Computed values

At the DFT-HSE06 level, an Y atom occupying a Bi lattice site in monoclinic BiSbTe3 [P2/m, #10] (alloy with ordered site occupancies) (remark: this method missed its lab check) shows an only thermodynamically stable charge state of 0.00 e.